Be2Cd2S3Te (space group P3m1, trigonal), (11-20) surface plane, t_film = 9.8 Å | DFT-PBEsol (remark: doubtful: it includes the strain energy of another functional's geometry) | surface energy: 0.09 J/m2
ordered Hg0.5Zn0.5Se (space group P6_3mc, hexagonal), (10-10) surface plane, t_film = 7.2 Å | PET-MAD-S 1.6 (machine-learned potential) | surface energy: 0.29 J/m2
AlGaO3 (space group R3c), (11-20) surface, 7.3 Å film | PET-OMAD-S (machine-learned potential) | surface energy: 1.72 J/m2
Mg-Ag compound MgAg2 (space group Cmcm, orthorhombic), (001) surface plane, t_film = 7.1 Å | DFT-PBEsol | surface energy: 0.93 J/m2
gamma-Nb4N3 (space group I4/mmm), (100) surface, 8.7 Å film | DFT-PBEsol | surface energy: 1.87 J/m2
Sc2InN3 (space group Immm), (001) surface, 9.6 Å film | DFT-PBEsol | surface energy: 2.70 J/m2
ordered Mg0.5Zn0.5O (space group R-3m, rhombohedral), (11-20) surface plane, t_film = 9.1 Å | rigid-ion Morse (force field) | surface energy: 1.97 J/m2
AlGa3N2P2 (space group Cm, monoclinic), (010) surface plane, t_film = 3.5 Å | PET-MAD-S 1.6+D3(BJ) (machine-learned potential) | surface energy: 0.81 J/m2
hcp Pb (space group P63/mmc), (0001) surface, 17.9 Å film | MEAM (force field) | surface energy: 0.35 J/m2; vs experiment: Pb (Fm-3m): mean surface energy 0.61 J/m²
Ag (space group Fm-3m, cubic), (111) surface plane, t_film = 16.8 Å | SCC-DFTB (tight binding) | surface energy: 1.06 J/m2; vs experiment: Ag (Fm-3m): mean surface energy 1.14 J/m² (crystal-vapour)
PtCuAl4 (space group R-3m), (11-20) surface, 6.2 Å film | DFT-PBEsol | surface energy: 1.48 J/m2
Hf3C2N (space group I4/mmm, tetragonal), (001) surface plane, t_film = 13.7 Å | AM05 | surface energy: 2.04 J/m2
Co2GeSi (space group P21), (001) surface, 13.5 Å film | DFT (r2SCAN) (remark: doubtful: it includes the strain energy of another functional's geometry) | surface energy: 2.01 J/m2
sylvite (KCl), (110) surface plane, t_film = 20.3 Å | DFT-PBE | surface energy: 0.25 J/m2; vs experiment: KCl (Fm-3m): mean surface energy 0.11 J/m² (298 K)
palladium silicide Pd2Si (space group P-62m, hexagonal), (10-10) surface plane, t_film = 22.4 Å | DFT-PBE (remark: doubtful: it includes the strain energy of another functional's geometry) | surface energy: 1.43 J/m2
SiO2 (space group Pna2_1, orthorhombic), (100) surface plane, t_film = 10.3 Å | MACE-MPA-0 (machine-learned potential) | surface energy: 1.81 J/m2; vs experiment: SiO2 (amorphous): mean surface energy 0.259 J/m² (296 K, surface in air, HF solution calorimetry)